Simulation summary

bare Ru(10-10), surface Ru atom (bonded to 12 Ru; 2.2 Å below the surface's top heavy atom; one of 8 alike)
functional: PBEsol ΔSCF on r²SCAN+rVV10 geometries
ruthenium 3d5/2 electron binding energy below the Fermi level after calibration against a single experimental peak: 280.13 eV
ΔBE(Ru 3d5/2) vs. the substrate peak: 0.14 eV